Simulation summary

crystal; symmetry; case; functional; remark; result
Ta2TiAlN2; P4/nmm, No. 129; -; HSE03; -; density of states within about 0.4 eV of the Fermi level 0.425 states/eV per atom
ZrCu3NiGa; R3m, No. 160; -; r²SCAN; -; "density of states within about 0.4 eV of the Fermi level 0.349 states/eV per atom; highest zone-centre vibration of the computed cell 356.2 cm⁻¹"
Pb5SnS5Te; P3m1, No. 156; -2% (11-20) biaxial strain; LDA; -; density of states within about 0.4 eV of the Fermi level 0.079 states/eV per atom
HfV2Rh9; P-3m1, No. 164; -; HISS; -; "density of states within about 0.4 eV of the Fermi level 0.373 states/eV per atom; energy of mixing from VRh3 and HfRh3 in the Pm-3m structure 14.50 meV/atom"
Cu3AsSeS3; R3m, No. 160; -; HSE06; -; "density of states within about 0.4 eV of the Fermi level 0.188 states/eV per atom; energy of mixing from Cu3AsS4 and Cu3AsSe4 in the P-43m structure 5.782 meV/atom"
AlB2-type YB2; P6/mmm, No. 191; -; r²SCAN; -; "density of states within about 0.4 eV of the Fermi level 0.296 states/eV per atom; Drude plasma energy (mean over directions) 5.219 eV; Drude plasma energy (in the basal plane) 5.406 eV; Drude plasma energy (along c) 4.821 eV; resistivity times mean free path, ρλ (mean over directions) 12.19 10⁻¹⁶ Ω m²; resistivity times mean free path, ρλ (in the basal plane) 11.16 10⁻¹⁶ Ω m²"
TaMo3; Immm, No. 71; -; vdW-DF-C09; -; density of states within about 0.4 eV of the Fermi level 0.527 states/eV per atom
Li3CrMo2O6; C2/m, No. 12; -; PBEsol+SOC; not the ground state; "density of states within about 0.4 eV of the Fermi level 0.223 states/eV per atom; largest spin moment on one atom 2.123 μB; largest orbital moment on one atom, in size 0.026 μB"
NbN; Fm-3m, No. 225; -; rev-vdW-DF2; -; "density of states within about 0.4 eV of the Fermi level 0.460 states/eV per atom; highest zone-centre vibration of the computed cell 442.3 cm⁻¹"
Ba2NiGe; Cm, No. 8; -; PBEsol; -; density of states within about 0.4 eV of the Fermi level 0.843 states/eV per atom
V8NiPd; Cmmm, No. 65; -; PBEsol; -; "density of states within about 0.4 eV of the Fermi level 1.288 states/eV per atom; shear modulus (Hill average) 34.19 GPa; Young's modulus (Hill average) 97.20 GPa; highest zone-centre vibration of the computed cell 311.2 cm⁻¹; Poisson's ratio (Hill average) 0.421; longitudinal speed of sound in a polycrystal 5.847 km/s"
CaMgSc4In6; C2/m, No. 12; -; r²SCAN; -; "density of states within about 0.4 eV of the Fermi level 0.644 states/eV per atom; highest zone-centre vibration of the computed cell 243.6 cm⁻¹; energy of mixing from MgSc2In3 and CaSc2In3 in the Cmmm structure 15.74 meV/atom"
Ba3SrPt4Ni4; Pmm2, No. 25; -; PBEsol; -; "density of states within about 0.4 eV of the Fermi level 0.595 states/eV per atom; shear modulus (Hill average) 38.77 GPa; Young's modulus (Hill average) 103.6 GPa; highest zone-centre vibration of the computed cell 188.5 cm⁻¹; energy of mixing from SrPtNi and BaPtNi in the Imma structure 6.129 meV/atom; Poisson's ratio (Hill average) 0.336"
Ru2Ge; Immm, No. 71; -; AM05; -; "density of states within about 0.4 eV of the Fermi level 0.968 states/eV per atom; shear modulus (Hill average) 51.28 GPa; Young's modulus (Hill average) 144.0 GPa; highest zone-centre vibration of the computed cell 277.5 cm⁻¹; Poisson's ratio (Hill average) 0.404; longitudinal speed of sound in a polycrystal 5.433 km/s"
Ba2GaSi5In2; Amm2, No. 38; -; HSE06; -; density of states within about 0.4 eV of the Fermi level 0.266 states/eV per atom
Sc6SiGeC2; Fm-3m, No. 225; -; PBEsol; -; "density of states within about 0.4 eV of the Fermi level 0.432 states/eV per atom; shear modulus (Hill average) 91.66 GPa; Young's modulus (Hill average) 216.9 GPa; highest zone-centre vibration of the computed cell 581.2 cm⁻¹; energy of mixing from Sc3SiC and Sc3GeC in the Pm-3m structure 0.031 meV/atom; Poisson's ratio (Hill average) 0.183"
CrMo2Pd6Zn3; Cmmm, No. 65; -; r²SCAN; not the ground state; "density of states within about 0.4 eV of the Fermi level 0.523 states/eV per atom; spin polarisation near the Fermi level 27.29 %; largest spin moment on one atom 3.510 μB"
Ta2TiCo9; P-3m1, No. 164; (0001) plane strained biaxially by +3%, remaining dimensions unchanged; r2SCAN+SOC; -; "density of states within about 0.4 eV of the Fermi level 0.999 states/eV per atom; energy relative to the unstrained cell 37.49 meV/atom; mean in-plane stress, positive in tension 16.39 GPa"
CaY2Au3; P4/mmm, No. 123; -; r²SCAN; -; density of states within about 0.4 eV of the Fermi level 0.575 states/eV per atom
YMnRuSi2; I-4m2, No. 119; -; PBEsol; doubtful: it relaxed to a cell whose proportions differ from the given one's by over 8%; "density of states within about 0.4 eV of the Fermi level 0.522 states/eV per atom; spin polarisation near the Fermi level -21.03 %; highest zone-centre vibration of the computed cell 422.4 cm⁻¹; largest spin moment on one atom 2.470 μB; energy of mixing from YMn2Si2 and YRu2Si2 in the I4/mmm structure 6.249 meV/atom"
Si5C; P-6m2, No. 187; -1% axial strain in the [1-100] direction; SCAN; -; density of states within about 0.4 eV of the Fermi level 0.108 states/eV per atom
CaPd2SiAs; Fmm2; -; PBEsol; -; density of states within about 0.4 eV of the Fermi level 0.460 states/eV per atom
Hf2TiMnAl3; P6mm, No. 183; -; r2SCAN+rVV10; doubtful; "density of states within about 0.4 eV of the Fermi level 0.540 states/eV per atom; spin polarisation near the Fermi level 31.84 %; largest spin moment on one atom 3.385 μB; energy of mixing from Hf2Ti2Al3 and Hf2Mn2Al3 in the P6/mmm structure -12.44 meV/atom"
Ti3CuRh2; P4/mmm, No. 123; -; r²SCAN; -; "density of states within about 0.4 eV of the Fermi level 1.079 states/eV per atom; highest zone-centre vibration of the computed cell 273.9 cm⁻¹"